First-principles data

[r2SCAN] ScAgSbS4 (space group Imma): Drude plasma frequency = 2.28 eV, v_F,rms = 3.86 ×10⁵ m/s, electrical resistivity times electron MFP = 38.0 ×10⁻¹⁶ Ω m², lowest plasma frequency ω_p = 1.82 eV, highest plasma frequency ω_p in any direction = 2.68 eV, figure of merit ρλ along the optimal transport axis = 30.9 ×10⁻¹⁶ Ω m²
[r2SCAN] W3V3Ge2 (space group R32) (remark: metallic, and in good metals electrons carry most of the heat): ratio of bulk modulus to shear modulus = 1.79, speed of sound (longitudinal) = 5.85 km/s, transverse speed of sound = 3.31 km/s, mean sound velocity v_m = 3.68 km/s, Debye temperature = 453 K, theoretical minimum κ_L = 1.2 W/(m·K)
[r2SCAN+rVV10] GaInP2S8 (space group P222): absolute value of eQV_zz/h at the gallium nucleus = 14.1 MHz, maximum gallium nuclear quadrupole resonance (NQR) frequency = 8.00 MHz
[r2SCAN + SOC] Nb4RbBr11 (space group Pmma): energy separation of the spin-split valence bands = 0.00 meV, valence-band linear Rashba/Dresselhaus spin-splitting coefficient = 0.00 eV Å, SOC-induced conduction-band spin splitting = 0.00 meV, conduction-band spin-splitting coefficient α = 0.00 eV Å
[r2SCAN] AlCoFeTa (space group F-43m): PDOS(E_F) of tantalum 5d orbitals per eV per atom of Ta = 0.22, PDOS(E_F) of iron 3d orbitals per eV per atom of Fe = 0.30, PDOS(E_F) of cobalt 3d orbitals per eV per atom of Co = 0.28, PDOS(E_F) of aluminum 3p orbitals per eV per atom of Al = 0.14
[r2SCAN] PdIrTi2 (space group P4/mmm): D(E_F) = 0.86 per eV per atom
[r2SCAN] CuRh3B2 (space group Ibam): calculated VBM–CBM gap = 0.0 eV
[r2SCAN] Cu4Zr3Ge6 (space group I4/mmm): avg. Bader charge (Zr) = 1.53 e, avg. Bader charge (Cu) = -0.13 e, avg. Bader charge (Ge) = -0.68 e
[r2SCAN] SnNiCoHf (space group F-43m), 119Sn Mössbauer spectrum: δ(Sn) relative to CaSnO3 or SnO2 = 1.17 mm/s, Sn quadrupole splitting = 0.15 mm/s, EFG V_zz (Sn) = -1.77 ×10²¹ V/m², EFG asymmetry (Sn) = 0.00
[r2SCAN] Sc5VN6 (space group C2/m): EFG V_zz (V) = -3.47 ×10²¹ V/m², EFG asymmetry (V) = 0.85, absolute value of eQV_zz/h at the vanadium nucleus = 4.36 MHz, maximum vanadium nuclear quadrupole resonance (NQR) frequency = 0.862 MHz
[r2SCAN] SrFePtO6 (space group P312): E(VB) − E(VB−1) in the spin channel of the valence-band maximum = 0.01 eV
[r2SCAN] NiCu2Au8 (space group C2/m): Ni-site μ_spin magnitude (incl. SOC) = 0.30 Bohr magnetons
[r2SCAN] Zn2Pd4Zr3 (space group C2/m) (remark: elastically unstable): second-order elastic constant C11 = 200 GPa, second-order elastic constant C12 = 122 GPa, second-order elastic constant C13 = 106 GPa, second-order elastic constant C22 = 217 GPa, second-order elastic constant C23 = 85.7 GPa, second-order elastic constant C33 = 194 GPa
[r2SCAN+rVV10] BiSnAu2 (space group R3m): Drude plasma frequency = 7.19 eV, v_F,rms = 10.6 ×10⁵ m/s, electrical resistivity times electron MFP = 10.5 ×10⁻¹⁶ Ω m², lowest plasma frequency ω_p = 6.85 eV, highest plasma frequency ω_p in any direction = 7.81 eV, figure of merit ρλ along the optimal transport axis = 8.98 ×10⁻¹⁶ Ω m²
[r2SCAN+U] KVCO7P (space group P21): nearest-neighbour bond length d(C–O) = 1.22 angstrom, nearest-neighbour bond length d(P–O) = 1.51 angstrom, nearest-neighbour bond length d(V–O) = 1.83 angstrom, nearest-neighbour bond length d(K–O) = 2.81 angstrom
[r2SCAN] NiLuGe2 (space group Cmcm): absorption cross section per unit volume of a small sphere in water from 400 to 700 nm = 15 μm²/μm³, absorption cross section per unit volume of a small sphere in water from 700 to 1350 nm = 6.7 μm²/μm³